formula; space group; case; theory; remark; result
monoclinic Bi3O4F; P2/c; n-type carriers; r2SCAN + spin-orbit coupling; -; "thermopower S with 1e+18 carriers/cm³ at 300 K -434 uV/K; thermopower S with 1e+19 carriers/cm³ at 300 K -241 uV/K; thermopower S with 1e+20 carriers/cm³ at 300 K -92 uV/K; thermopower S with 1e+21 carriers/cm³ at 300 K -53 uV/K"
triclinic CaSi2O5; -; p-type conduction; r2SCAN + spin-orbit coupling; -; "thermopower S with 1e+18 carriers/cm³ at 300 K 680 uV/K; thermopower S with 1e+19 carriers/cm³ at 300 K 482 uV/K; thermopower S with 1e+20 carriers/cm³ at 300 K 286 uV/K; thermopower S with 1e+21 carriers/cm³ at 300 K 100 uV/K"
rhombohedral BaZrO3; R-3c; p-type conduction; HSE06 + spin-orbit coupling; -; "thermopower S with 1e+18 carriers/cm³ at 300 K 741 uV/K; thermopower S with 1e+19 carriers/cm³ at 300 K 543 uV/K; thermopower S with 1e+20 carriers/cm³ at 300 K 346 uV/K; thermopower S with 1e+21 carriers/cm³ at 300 K 158 uV/K"
monoclinic SrGe2O5; C2/c; n-type carriers; r2SCAN + spin-orbit coupling; -; "thermopower S with 1e+18 carriers/cm³ at 300 K -359 uV/K; thermopower S with 1e+19 carriers/cm³ at 300 K -173 uV/K; thermopower S with 1e+20 carriers/cm³ at 300 K -50 uV/K"
trigonal BaSb2O6; P-31m; p-type conduction; HSE06 + spin-orbit coupling; -; "thermopower S with 1e+18 carriers/cm³ at 300 K 800 uV/K; thermopower S with 1e+19 carriers/cm³ at 300 K 602 uV/K; thermopower S with 1e+20 carriers/cm³ at 300 K 404 uV/K; thermopower S with 1e+21 carriers/cm³ at 300 K 210 uV/K"
tetragonal NbBO4; I41/amd; p-type conduction; HSE06 + spin-orbit coupling; -; "thermopower S with 1e+18 carriers/cm³ at 300 K 631 uV/K; thermopower S with 1e+19 carriers/cm³ at 300 K 433 uV/K; thermopower S with 1e+20 carriers/cm³ at 300 K 238 uV/K; thermopower S with 1e+21 carriers/cm³ at 300 K 75 uV/K"
tetragonal CaAg2O4; I41/a; p-type conduction; r2SCAN + spin-orbit coupling; The undoped crystal's own electrons and holes change the coefficient by 10 μV/K or more up to 10¹⁸ per cm³ at 900 K, and the second set's often at heavier doping and lower temperature too. Those values hang on the gap, and on giving electrons and holes the same relaxation time. r2SCAN usually makes a gap too narrow. HSE06 gives these bands a gap of 2.48 eV; "thermopower S with 1e+18 carriers/cm³ at 300 K 786 uV/K; thermopower S with 1e+19 carriers/cm³ at 300 K 588 uV/K; thermopower S with 1e+20 carriers/cm³ at 300 K 389 uV/K; thermopower S with 1e+21 carriers/cm³ at 300 K 189 uV/K"
orthorhombic BaZnCl4; Pbcn; n-type carriers; r2SCAN + spin-orbit coupling; -; "thermopower S with 1e+18 carriers/cm³ at 300 K -408 uV/K; thermopower S with 1e+19 carriers/cm³ at 300 K -218 uV/K; thermopower S with 1e+20 carriers/cm³ at 300 K -77 uV/K; thermopower S with 1e+21 carriers/cm³ at 300 K -54 uV/K"
zinc-blende MgS; -; n-type carriers; r2SCAN + spin-orbit coupling; -; "thermopower S with 1e+18 carriers/cm³ at 300 K -333 uV/K; thermopower S with 1e+19 carriers/cm³ at 300 K -154 uV/K; thermopower S with 1e+20 carriers/cm³ at 300 K -88 uV/K; thermopower S with 1e+21 carriers/cm³ at 300 K -31 uV/K"
Ga3AsTeSe2; Cm; holes; r2SCAN + spin-orbit coupling; The undoped crystal's own electrons and holes change the coefficient by 10 μV/K or more up to 10¹⁸ per cm³ at 600 K and up to 10¹⁹ at 900 K, and the second set's often at heavier doping and lower temperature too. Those values, of which some even have their sign reversed, hang on the gap, and on giving electrons and holes the same relaxation time. r2SCAN usually makes a gap too narrow. HSE06 gives these bands a gap of 0.85 eV; "thermopower S with 1e+18 carriers/cm³ at 300 K 455 uV/K; thermopower S with 1e+19 carriers/cm³ at 300 K 264 uV/K; thermopower S with 1e+20 carriers/cm³ at 300 K 110 uV/K; thermopower S with 1e+21 carriers/cm³ at 300 K 26 uV/K"
HoAl3; Pm-3m; holes; hybrid DFT (HSE06); -; "thermopower S with 1e+18 carriers/cm³ at 300 K 0 uV/K; thermopower S with 1e+19 carriers/cm³ at 300 K 0 uV/K; thermopower S with 1e+20 carriers/cm³ at 300 K 0 uV/K; thermopower S with 1e+21 carriers/cm³ at 300 K 0 uV/K"
trigonal PtSeS; P3m1; p-type conduction; HSE06 + spin-orbit coupling; -; "thermopower S with 1e+18 carriers/cm³ at 300 K 465 uV/K; thermopower S with 1e+19 carriers/cm³ at 300 K 271 uV/K; thermopower S with 1e+20 carriers/cm³ at 300 K 110 uV/K; thermopower S with 1e+21 carriers/cm³ at 300 K 35 uV/K"
monoclinic Sr2Pt3O8; C2/m; n-type carriers; r2SCAN + spin-orbit coupling; The undoped crystal's own electrons and holes change the coefficient by 10 μV/K or more up to 10¹⁸ per cm³ at 900 K, and the second set's often at heavier doping and lower temperature too. Those values hang on the gap, and on giving electrons and holes the same relaxation time. r2SCAN usually makes a gap too narrow. HSE06 gives these bands a gap of 2.90 eV; "thermopower S with 1e+18 carriers/cm³ at 300 K -668 uV/K; thermopower S with 1e+19 carriers/cm³ at 300 K -469 uV/K; thermopower S with 1e+20 carriers/cm³ at 300 K -274 uV/K; thermopower S with 1e+21 carriers/cm³ at 300 K -96 uV/K"
triclinic BaSbSe2F; P-1; p-type conduction; r2SCAN + spin-orbit coupling; The undoped crystal's own electrons and holes change the coefficient by 10 μV/K or more up to 10¹⁸ per cm³ at 900 K, and the second set's often at heavier doping and lower temperature too. Those values hang on the gap, and on giving electrons and holes the same relaxation time. r2SCAN usually makes a gap too narrow. HSE06 gives these bands a gap of 1.78 eV; "thermopower S with 1e+18 carriers/cm³ at 300 K 691 uV/K; thermopower S with 1e+19 carriers/cm³ at 300 K 492 uV/K; thermopower S with 1e+20 carriers/cm³ at 300 K 294 uV/K; thermopower S with 1e+21 carriers/cm³ at 300 K 98 uV/K"
SrSn(PO4)2; C2/c; holes; HSE06 + spin-orbit coupling; -; "thermopower S with 1e+18 carriers/cm³ at 300 K 612 uV/K; thermopower S with 1e+19 carriers/cm³ at 300 K 415 uV/K; thermopower S with 1e+20 carriers/cm³ at 300 K 225 uV/K; thermopower S with 1e+21 carriers/cm³ at 300 K 86 uV/K"
tetragonal Zn2GeSiAs4; I-4; n-type carriers; HSE06 + spin-orbit coupling; -; "thermopower S with 1e+18 carriers/cm³ at 300 K -351 uV/K; thermopower S with 1e+19 carriers/cm³ at 300 K -171 uV/K; thermopower S with 1e+20 carriers/cm³ at 300 K -73 uV/K; thermopower S with 1e+21 carriers/cm³ at 300 K -37 uV/K"